[DFT-r2SCAN] Ti solute at the Σ17 (530)[001] symmetrical tilt GB in bcc Mo, one solute atom per 0.87 nm² (remark: not checked against measurements): ΔE_seg,FS from substitutional bulk Mo, minimum-energy site on either fracture surface, negative if bound = -0.27 eV